Task: estimate the r2SCAN result for a (1-12) slab of NdYGaAlO6 (space group P-1) (remark: 4f levels left out).
Answer: E_vac − E_VBM 6.63 eV

Task: estimate the r2SCAN result for a (010) slab of ordered Ba0.5Ca0.5H2 (space group P21/c).
Answer: E_vac − E_VBM 4.54 eV

Task: estimate the r2SCAN+rVV10 result for a (001) slab of silicon ditelluride (space group P21/c).
Answer: E_vac − E_VBM 5.22 eV

Task: estimate the r2SCAN result for a (100) slab of magnesium orthogermanate (space group Fd-3m).
Answer: E_vac − E_VBM 7.69 eV

Task: estimate the r2SCAN result for a (010) slab of Pb2PtSe2 (space group P1).
Answer: E_vac − E_VBM 3.96 eV

Task: estimate the r2SCAN+rVV10 result for a (201) slab of LiB4N4 (space group C2/m).
Answer: E_vac − E_VBM 5.07 eV

Task: estimate the r2SCAN+rVV10 result for a (121) slab of LaScSe3 (space group Pnma).
Answer: E_vac − E_VBM 5.94 eV

Q: What does r2SCAN give for a (101) slab of Cr3BO6 (space group Pnma)?
A: The E_vac − E_VBM is 4.89 eV.

Task: estimate the r2SCAN+rVV10 result for a (11-1) slab of Ba5Ge2N6 (space group C2/c).
Answer: E_vac − E_VBM 2.23 eV

Q: What does r2SCAN give for a (001) slab of potassium trithiostannate (space group Pnma)?
A: The E_vac − E_VBM is 3.45 eV.

Task: estimate the r2SCAN+rVV10 result for a (11-20) slab of Ba3HfSnSe4S3 (space group P63).
Answer: E_vac − E_VBM 3.76 eV

Q: What does r2SCAN+rVV10 give for the (30-1) surface of Sr3TeS2 (space group C2/m)?
A: The E_vac − E_VBM is 4.22 eV.

Task: estimate the r2SCAN+rVV10 result for the (001) surface of In2WO4 (space group C2).
Answer: E_vac − E_VBM 5.04 eV

Q: What does r2SCAN give for a (120) slab of ordered In0.8Ga0.2Sb0.2As0.8 (space group I-4)?
A: The E_vac − E_VBM is 5.00 eV.

Task: estimate the r2SCAN result for a (10-11) slab of CrZr6Br12 (space group R-3) (spin-paired calculation).
Answer: E_vac − E_VBM 4.80 eV

Q: What does r2SCAN give for a (0001) slab of SrTa2As2O9 (space group R-3m)?
A: The E_vac − E_VBM is 6.44 eV.

Task: estimate the r2SCAN+rVV10 result for a (010) slab of Sr2CaO3 (space group Fddd).
Answer: E_vac − E_VBM 3.88 eV

Q: What does r2SCAN give for a (11-20) slab of Zn2AuAlSe4 (space group R-3m)?
A: The E_vac − E_VBM is 5.93 eV.

Task: estimate the r2SCAN+rVV10 result for a (010) slab of CuGa2Al(NH3)Se5 (space group Pmn21).
Answer: E_vac − E_VBM 1.23 eV

Task: estimate the r2SCAN result for a (010) slab of ZnAl2GeN4 (space group Pmn21).
Answer: E_vac − E_VBM 5.47 eV

Q: What does r2SCAN give for a (100) slab of silver indium pyrophosphate (space group P21/c)?
A: The E_vac − E_VBM is 6.91 eV.

Task: estimate the r2SCAN result for a (001) slab of CsNaGe2O5 (space group P21/c).
Answer: E_vac − E_VBM 4.39 eV

Q: What does r2SCAN give for a (11-2) slab of Sr5Au2O7 (space group C2/m)?
A: The E_vac − E_VBM is 4.06 eV.

Measurements on MoO3 (Pnma) find an ionisation energy of 9.5 eV.
Task: estimate the r2SCAN+U+rVV10 result for the (10-10) surface of MoO3 (space group P63/m).
Answer: E_vac − E_VBM 8.37 eV

Q: What does r2SCAN+rVV10 give for the (10-14) surface of KLaS2 (space group R-3m)?
A: The E_vac − E_VBM is 4.94 eV.

Task: estimate the r2SCAN result for a (110) slab of BeScB3O7 (space group C2221).
Answer: E_vac − E_VBM 6.62 eV

Q: What does r2SCAN+rVV10 give for a (010) slab of ordered Cs0.5Rb0.5CO2 (space group P21/c)?
A: The E_vac − E_VBM is 4.41 eV.

Q: What does r2SCAN+rVV10 give for a (001) slab of PtSbI (space group P-1)?
A: The E_vac − E_VBM is 5.55 eV.

Q: What does r2SCAN give for a (100) slab of trihafnium tetranitride (space group Pnma)?
A: The E_vac − E_VBM is 5.95 eV.

Q: What does r2SCAN give for a (100) slab of YWN3 (space group Pnma)?
A: The E_vac − E_VBM is 5.92 eV.

Q: What does r2SCAN give for a (10-14) slab of gallia (space group P63/mmc)?
A: The E_vac − E_VBM is 7.32 eV.

Task: estimate the r2SCAN+rVV10 result for a (010) slab of ordered Mg0.75Cd0.25S (space group Pmn21).
Answer: E_vac − E_VBM 6.66 eV